Calculated properties

Calculations on Sr2NiGe in R3m with GGA-PBEsol yield a min. optical phonon freq. at Γ (imag. as negative) of 76.55 cm-1.
With PET-OMAD-S (machine-learned potential), we obtain for Y4CTe2 in C2/m a min. optical phonon freq. at Γ (imag. as negative) of 75.49 cm-1.
With GGA-PBEsol, we obtain for Y5PdIn4 in P4/mmm a min. optical phonon freq. at Γ (imag. as negative) of 40.18 cm-1.
Calculations on VPd2Au2 in I4/mmm with GGA-PBEsol yield a min. optical phonon freq. at Γ (imag. as negative) of 59.35 cm-1.
With GGA-PBEsol, we obtain for CsLaTe2 in R3m a min. optical phonon freq. at Γ (imag. as negative) of 48.90 cm-1.
Calculations on Pt2Pd7 in P-31m with GGA-PBEsol yield a min. optical phonon freq. at Γ (imag. as negative) of 83.47 cm-1.
With GGA-PBEsol, we obtain for CaRhN in P4/mmm a min. optical phonon freq. at Γ (imag. as negative) of 162.8 cm-1.
Calculations on LaNiAgSi2 in P4/nmm with GGA-PBEsol yield a min. optical phonon freq. at Γ (imag. as negative) of 95.01 cm-1.
Calculations on TiAu3Zn2 in P4/mmm with PET-OMat-S (machine-learned potential) yield a min. optical phonon freq. at Γ (imag. as negative) of 48.28 cm-1.
With GGA-PBEsol, we obtain for YNi2In in R-3m a min. optical phonon freq. at Γ (imag. as negative) of 98.91 cm-1.
With GGA-PBEsol, we obtain for SrAu6Ge in R-3m a min. optical phonon freq. at Γ (imag. as negative) of 30.13 cm-1.
Calculations on ScSbTe3 in Pnma with PET-OMat-S (machine-learned potential) yield a min. optical phonon freq. at Γ (imag. as negative) of 21.00 cm-1.